Simulation summary

Calculations on a pristine Hf-O bond near the interface of amorphous HfO2 on one-layer WS2 (2.2 Å into the amorphous HfO2 from interface 1, total charge 0, reaction: Hf-O + HF → Hf-F + H-O) with HSE06+D3(BJ) (remark: one path at one site in one model; not checked against measurements) yield a final-state energy relative to the isolated neutral site and gas-phase HF of -1.05 eV.